Computed values

With SCAN, we obtain for SnAlNb<sub>6</sub> in #200 an E<sub>f</sub> of -0.24 eV/atom.